Simulation summary

At the r²SCAN level, strontium magnesium silicide (SrMgSi₂) [Pnma, orthorhombic] shows an abs(CQ) for Mg of 2.95 MHz and a highest zero-field quadrupole resonance frequency of the Mg nuclei of 0.789 MHz.
According to r²SCAN, intermetallic V₃Rh₅Pd [P6₃/mcm, hexagonal] has a formation enthalpy of -0.35 eV/atom.
According to r²SCAN+rVV10, barium platinum gallium nitride (Ba₂PtGaN) [P2₁/m, monoclinic] has a DOS(EF) (with SOC) of 0.26 per eV per atom.
According to r²SCAN, intermetallic CrAu₅ [Cmmm, orthorhombic] has an Au–Au nearest-neighbor distance of 2.85 Å and a first-neighbor distance r(Cr–Au) of 2.85 Å.